At the r2SCAN+rVV10 level, the reaction Hf-O + HBr → Hf-Br + H-O of one molecule with one Hf-O bond in amorphous phase of HfSiO4 (site: 2.11 Å Hf–O bond (typical), attacked Hf CN 6 (O), leaving O with 1 Si and 2 Hf neighbours at 92° and 135° to the bond, molecule present, not yet reacted) (remark: a learned potential made the glass) shows a net charge on the attacked Hf by Bader partitioning of 2.68 e, a q_Bader(leaving O) of -1.50 e, a Bader charge of the bromine from the molecule of -0.11 e and a Bader charge of the transferred hydrogen of 0.16 e.